Au3 Co3 Ru2 [No. 99] ([100] axis strained uniaxially by +2%) was studied in PBEsol, where its net magnetic moment μ equals 0.92 Bohr magnetons per atom.